Computed values

Boltzmann equation in r²SCAN, with Ga's mass set to 27 predicts that Be2GaF7 (R-3, rhombohedral) (temperature: 300, grain: 20, mass of: Ga, mass: 27.0) has a share of the lattice thermal conductivity that is tunnelling between modes at 300 K by the Boltzmann equation in r2SCAN, with one element's mass changed of 8.38 %, a share of the heat-carrying phonons' scattering that is by four-phonon collisions at 300 K by the Boltzmann equation in r2SCAN, with one element's mass changed of 17.1 %, a free path beyond which half of the heat is carried at 300 K by the Boltzmann equation in r2SCAN, with one element's mass changed of 6.0 nm, a lattice thermal conductivity along a at 300 K by the Boltzmann equation in r2SCAN, with one element's mass changed of 5.20 W/(m K), a lattice thermal conductivity along b at 300 K by the Boltzmann equation in r2SCAN, with one element's mass changed of 5.20 W/(m K) and a lattice thermal conductivity along c at 300 K by the Boltzmann equation in r2SCAN, with one element's mass changed of 4.84 W/(m K).

Boltzmann equation in r²SCAN, with Mg's mass set to 58.7 gives spinel Mg2GeO4 (temperature: 300, mass of: Mg, mass: 58.7) a share of the lattice thermal conductivity that is tunnelling between modes at 300 K by the Boltzmann equation in r2SCAN, with one element's mass changed of 1.69 %, a share of the heat-carrying phonons' scattering that is by four-phonon collisions at 300 K by the Boltzmann equation in r2SCAN, with one element's mass changed of 3.3 %, a free path beyond which half of the heat is carried at 300 K by the Boltzmann equation in r2SCAN, with one element's mass changed of 158.1 nm, a lattice thermal conductivity along a at 300 K by the Boltzmann equation in r2SCAN, with one element's mass changed of 29.61 W/(m K), a lattice thermal conductivity along b at 300 K by the Boltzmann equation in r2SCAN, with one element's mass changed of 29.61 W/(m K) and a lattice thermal conductivity along c at 300 K by the Boltzmann equation in r2SCAN, with one element's mass changed of 29.61 W/(m K).

Boltzmann equation in r²SCAN+rVV10, with Li's mass set to 1 predicts that LiTaSe2 (R3m, rhombohedral) (temperature: 300, mass of: Li, mass: 1.0) has a share of the lattice thermal conductivity that is tunnelling between modes at 300 K by the Boltzmann equation in r2SCAN, with one element's mass changed of 0.35 %, a share of the heat-carrying phonons' scattering that is by four-phonon collisions at 300 K by the Boltzmann equation in r2SCAN, with one element's mass changed of 5.7 %, a free path beyond which half of the heat is carried at 300 K by the Boltzmann equation in r2SCAN, with one element's mass changed of 69.6 nm, a lattice thermal conductivity along a at 300 K by the Boltzmann equation in r2SCAN, with one element's mass changed of 17.46 W/(m K), a lattice thermal conductivity along b at 300 K by the Boltzmann equation in r2SCAN, with one element's mass changed of 17.46 W/(m K) and a lattice thermal conductivity along c at 300 K by the Boltzmann equation in r2SCAN, with one element's mass changed of 4.64 W/(m K).

Boltzmann equation in r²SCAN, with Sn's mass set to 28.1 gives ordered BeSn0.5Si0.5P2 (I-4, tetragonal) (temperature: 300, mass of: Sn, mass: 28.1) a share of the lattice thermal conductivity that is tunnelling between modes at 300 K by the Boltzmann equation in r2SCAN, with one element's mass changed of 0.17 %, a share of the heat-carrying phonons' scattering that is by four-phonon collisions at 300 K by the Boltzmann equation in r2SCAN, with one element's mass changed of 5.2 %, a free path beyond which half of the heat is carried at 300 K by the Boltzmann equation in r2SCAN, with one element's mass changed of 349.5 nm, a lattice thermal conductivity along a at 300 K by the Boltzmann equation in r2SCAN, with one element's mass changed of 75.73 W/(m K), a lattice thermal conductivity along b at 300 K by the Boltzmann equation in r2SCAN, with one element's mass changed of 75.73 W/(m K) and a lattice thermal conductivity along c at 300 K by the Boltzmann equation in r2SCAN, with one element's mass changed of 66.81 W/(m K).

Boltzmann equation in r²SCAN, with Hg's mass set to 112.4 gives HgAs2 (Pna2_1, orthorhombic) (temperature: 300, mass of: Hg, mass: 112.4) a share of the lattice thermal conductivity that is tunnelling between modes at 300 K by the Boltzmann equation in r2SCAN, with one element's mass changed of 9.73 %, a share of the heat-carrying phonons' scattering that is by four-phonon collisions at 300 K by the Boltzmann equation in r2SCAN, with one element's mass changed of 21.6 %, a free path beyond which half of the heat is carried at 300 K by the Boltzmann equation in r2SCAN, with one element's mass changed of 53.3 nm, a lattice thermal conductivity along a at 300 K by the Boltzmann equation in r2SCAN, with one element's mass changed of 1.11 W/(m K), a lattice thermal conductivity along b at 300 K by the Boltzmann equation in r2SCAN, with one element's mass changed of 0.76 W/(m K) and a lattice thermal conductivity along c at 300 K by the Boltzmann equation in r2SCAN, with one element's mass changed of 1.11 W/(m K).

Boltzmann equation in r²SCAN+D4, with Ge's mass set to 32.1 gives GeS (Cmc21) (temperature: 300, mass of: Ge, mass: 32.1) a share of the lattice thermal conductivity that is tunnelling between modes at 300 K by the Boltzmann equation in r2SCAN, with one element's mass changed of 0.87 %, a share of the heat-carrying phonons' scattering that is by four-phonon collisions at 300 K by the Boltzmann equation in r2SCAN, with one element's mass changed of 6.1 %, a free path beyond which half of the heat is carried at 300 K by the Boltzmann equation in r2SCAN, with one element's mass changed of 28.6 nm, a lattice thermal conductivity along a at 300 K by the Boltzmann equation in r2SCAN, with one element's mass changed of 17.17 W/(m K), a lattice thermal conductivity along b at 300 K by the Boltzmann equation in r2SCAN, with one element's mass changed of 3.00 W/(m K) and a lattice thermal conductivity along c at 300 K by the Boltzmann equation in r2SCAN, with one element's mass changed of 7.44 W/(m K).

Boltzmann equation in r²SCAN, with Be's mass set to 22.2 gives zinc-blende BeSe (F-43m) (temperature: 300, mass of: Be, mass: 22.2) a share of the lattice thermal conductivity that is tunnelling between modes at 300 K by the Boltzmann equation in r2SCAN, with one element's mass changed of 0.58 %, a share of the heat-carrying phonons' scattering that is by four-phonon collisions at 300 K by the Boltzmann equation in r2SCAN, with one element's mass changed of 6.8 %, a free path beyond which half of the heat is carried at 300 K by the Boltzmann equation in r2SCAN, with one element's mass changed of 161.7 nm, a lattice thermal conductivity along a at 300 K by the Boltzmann equation in r2SCAN, with one element's mass changed of 67.32 W/(m K), a lattice thermal conductivity along b at 300 K by the Boltzmann equation in r2SCAN, with one element's mass changed of 67.32 W/(m K) and a lattice thermal conductivity along c at 300 K by the Boltzmann equation in r2SCAN, with one element's mass changed of 67.32 W/(m K).

Boltzmann equation in r²SCAN, with Al's mass set to 69.7 gives ordered Ga0.75Al0.25N (P-43m, cubic) (temperature: 300, mass of: Al, mass: 69.7) a share of the lattice thermal conductivity that is tunnelling between modes at 300 K by the Boltzmann equation in r2SCAN, with one element's mass changed of 0.50 %, a share of the heat-carrying phonons' scattering that is by four-phonon collisions at 300 K by the Boltzmann equation in r2SCAN, with one element's mass changed of 5.4 %, a free path beyond which half of the heat is carried at 300 K by the Boltzmann equation in r2SCAN, with one element's mass changed of 247.5 nm, a lattice thermal conductivity along a at 300 K by the Boltzmann equation in r2SCAN, with one element's mass changed of 188.96 W/(m K), a lattice thermal conductivity along b at 300 K by the Boltzmann equation in r2SCAN, with one element's mass changed of 188.96 W/(m K) and a lattice thermal conductivity along c at 300 K by the Boltzmann equation in r2SCAN, with one element's mass changed of 188.96 W/(m K).